Computed values

According to r²SCAN+rVV10, the ligand transfer F* + AlCl(CH3)2 → Cl* + AlF(CH3)2, which hands Cl to a top Zn atom (originally bonded to 4 F and 1 O; already with 1 Cl in place of as many F) on F-terminated wurtzite ZnO(10-10) with 11.9 F/nm² (1.34 nm² slab cell) (remark: the surface is metastable, as it has a lower form) has a Cl-Zn distance at the transition state (a bond that the reaction forms) of 2.48 Å, a Al-F distance at the transition state (a bond that the reaction forms) of 1.75 Å, a Al-Cl distance at the transition state (a bond that the reaction breaks) of 2.57 Å, a F-Zn distance at the transition state (a bond that the reaction breaks) of 2.30 Å and a lower bound on the transition state's imaginary frequency of 47 cm-1. At the DFT-r2SCAN level, polar orthorhombic (Pca21) ZrO2 with Ge on 6.25% of the cation sites ((001) film at 0% biaxial strain, one quasi-random Zr30Ge2O64 cell, uniform polarization reversal with the polar and spacer layers swapping roles) (remark: the same calculation in r2SCAN+rVV10 missed its lab check; real films switch at far lower fields) shows an intrinsic coercive field from the path's steepest slope (forward) of 4.8 MV/cm and an intrinsic coercive field from the path's steepest slope (backward) of 4.9 MV/cm. At the ωB97M-V//PBE0-D3(BJ) level, the gas-phase reaction Zr(MeCp)(NEtMe)3 → Zr(MeCp)(NEtMe)2 + NEtMe (remark: not checked against measurements) shows a bond dissociation enthalpy at 298 K of 346.7 kJ/mol, a Gibbs energy of reaction at 298 K and 1 bar of 282 kJ/mol, a Gibbs energy of reaction at 500 K and 1 bar of 239 kJ/mol and a Gibbs energy of reaction at 700 K and 1 bar of 197 kJ/mol. At the ωB97X-D3(BJ) level, gaseous SeO2Br (name: bromodioxoselenium) shows a zero-point energy of 0.182 eV. According to transition-state theory on rev-vdW-DF2//r²SCAN+rVV10, the reaction N-H* + HfCl4 → N-HfCl3* + HCl at a full inhibitor layer of butyltrihydroxysilane (bound by Si(nBu)(OH)3 + NH2* → SiC4H11O3* + NH3; 3.4 per nm²), less one molecule per cell, on a-Si<sub>3</sub>N<sub>4</sub> with 4.3 NH<sub>2</sub>/nm² and 4.3 NH/nm² (1.16 nm² supercell, gas pressure 10 Pa) (remark: not checked against measurements; an unconfirmed saddle; its edge-sharing tetrahedra may be unusually reactive; one patch of a glass that a learned potential made; the reference layer relaxed to a lower form; the slab has a lower form; with estimated vibrations) has a log10 of the rate constant of the reaction from the adsorbed state in s⁻¹ (250 °C) of -3.3. According to transition-state theory on r²SCAN+rVV10, the reaction [C2H3O2]* + Hf(NMe2)4 → NMe2* + [C2H3O2]Hf(NMe2)3* (Hf(NMe2)4 = tetrakis(dimethylamido)hafnium) at a full inhibitor layer of acetic acid (bound by AcOH → C2H3O2* + ½ H2; 7.4 per nm²), less one molecule per cell, on bare W(110) (1.48 nm² cell, gas at 10 Pa) (remark: not checked against measurements; from a constrained structure, not a true saddle; with estimated vibrations) has a log10 of the prefactor of the reaction from the adsorbed state in s⁻¹ (250 °C) of 8.5 and a log10 of the rate constant of the reaction from the adsorbed state in s⁻¹ (250 °C) of -38.2. At the HSE06 on r²SCAN+rVV10 geometries level, 2H-MoTe2 (P63/mmc) with Nb on 12.5% of the Mo sites (1.6×10²¹ cm⁻³) (bulk layered crystal, periodic array of neutral dopants, at the undoped r2SCAN+rVV10 lattice, no spin-orbit coupling) (remark: not checked against measurements; the sampled k-points may miss some valleys) shows a Fermi level below the valence band edge (undoped host with as many holes in jellium) of 0.252 eV. According to ωB97M-V/SMD//B3LYP-D4, the aqueous oxidation of the Ga-As bond of Ga(OH)2(H2O)-AsH2 (a cluster model of GaAs) by H2O2 (2 further explicit waters, etchant at 1 mol/L, multistep oxidation) (remark: this method missed its lab check; the change with temperature is unreliable; B3LYP-D4 and ωB97M-V disagree, so the saddle may be misplaced; probably too high, as this functional overestimates saddles with a long O-O bond; the metal has fewer neighbors than in many solids, so may react far more easily than its film; the metal may hold too few waters; ωB97M-V's barriers on metals are below measured ones) has a Gibbs energy barrier at 80 °C (largest rise from the reactants or any minimum reached first) of 120.6 kJ/mol and a log10 of the Eyring rate per bond in s⁻¹ (80 °C, 1 mol/L of etchant) of -5.0. According to HSE06 ΔSCF, an In atom (bonded to 4 As at 2.62 Å; 2.2 Å into the In0.5Ga0.5As from the interface) in a stack of pseudomorphic In<sub>0.5</sub>Al<sub>0.5</sub>As/In<sub>0.5</sub>Ga<sub>0.5</sub>As(001) (remark: atoms' shifts narrowly missed their lab check; one small model of the interface; the alloy is an ordered stand-in) has a core-level In 3d binding-energy shift (relative to the mean line inside the In0.5Ga0.5As) of 0.02 eV. According to DFT-HSE06, Co on Pt's site in free-standing monolayer 1T-PtSe2 (remark: such sites, shapes and spins missed their lab check) has a distance from the Co atom to its nearest neighbour, Se (charge 0) of 2.45 Å, a Bader charge of the Co atom (charge 0) of 0.73 e, a net spin moment (charge -1) of 0.0 μB, a distance from the Co atom to its nearest neighbour, Se (charge -1) of 2.41 Å and a Bader charge of the Co atom (charge -1) of 0.62 e. According to transition-state theory on optB88-vdW//r²SCAN+rVV10, the reaction O-H* + HfCl4 → O-HfCl3* + HCl at a full inhibitor layer of (dimethylamino)trimethylsilane (bound by SiMe3(NMe2) + H* → SiC3H9* + C2H7N; 2.5 per nm²), less one molecule per cell, on amorphous HfO2 with 6.7 OH per nm² (1.19 nm² cell, gas at 10 Pa) (remark: not checked against measurements; from a constrained structure, not a true saddle; one patch of a glass that a learned potential made; other bonds change too; the products lie above the transition state; with estimated vibrations) has a log10 of the net rate per site in s⁻¹, ignoring competing reactions (150 °C) of -2.9, a log10 of the net rate per site in s⁻¹, ignoring competing reactions (250 °C) of 0.2 and a log10 of the net rate per site in s⁻¹, ignoring competing reactions (350 °C) of 2.3. According to PBEsol ΔSCF on HSE06 geometries, an O atom (bonded to 1 Al at 1.88 Å and 2 Zr at 2.05 to 2.14 Å; 2.8 Å from the defect's centre; 1.7 Å into the amorphous ZrO2 from the interface) at an O vacancy (charge +2; 3.1 Å into the amorphous ZrO2 from the interface) in a stack of amorphous Al<sub>2</sub>O<sub>3</sub> with an amorphous ZrO<sub>2</sub> overlayer (remark: atoms' shifts narrowly missed their lab check; one small model of the interface; includes a wider rearrangement of the stack) has a core-level O 1s binding-energy shift (relative to the same atom without the defect) of 0.71 eV, an initial-state part of the O 1s shift (relative to the same atom without the defect) of 0.73 eV and a final-state (screening) part of the O 1s shift (relative to the same atom without the defect) of -0.02 eV. At the DFT-PBEsol level, wurtzite GaN with 16.7% Mg and 16.7% Zr on the cation sublattice ((0001) layer biaxially strained by 0%, one Ga<sub>32</sub>Mg<sub>8</sub>Zr<sub>8</sub>N<sub>48</sub> quasirandom cell, no configurational averaging) (remark: not checked against measurements) shows a static permittivity perpendicular to c (at fixed strain) of 11.37 and a static permittivity along c (at fixed strain) of 14.30. According to ωB97M-V without VV10//ωB97X-D3(BJ), gaseous Mo(CO)2(NO) (name: dicarbonyl(nitrosyl)molybdenum) (remark: not checked against measurements) has a mean static electronic polarizability of 14.2 Å³. At the PBE0-D3(BJ) on r²SCAN+rVV10 geometries level, the reaction Si-N + H2 → Si-H + H-N of one molecule with one Si-N bond in amorphous SiCN:H with a hydrogen content of 39 at.% (simulation cell Si<sub>36</sub>N<sub>22</sub>C<sub>28</sub>H<sub>54</sub>) (cleavage of one typical 1.78 Å bond between the attacked Si (bonded to 3 N, 1 C) and N (bonded to 3 Si, at 120° and 125° to the cleaved bond)) (remark: the glass is a bond-switching model; the highest of 3 saddles; a higher saddle may lie on the way) shows a theoretical gap of the cell at Γ (at the transition state) of 5.55 eV. At the DFT-r2SCAN level, mode I cleavage on (110) in nickel disilicide (space group Fm-3m) (CaF2-type) (remark: this method missed its lab check; leaves out plastic flow and lattice trapping) shows a Griffith mode-I fracture toughness (lowest over the crack front's directions) of 0.64 MPa m^0.5 and a Griffith mode-I fracture toughness (highest over the crack front's directions) of 0.73 MPa m^0.5.